Calculations on IrGa5Si3O15 (space group P-1) with HSE06 yield a net magnetic moment μ of 0.00 Bohr magnetons per atom.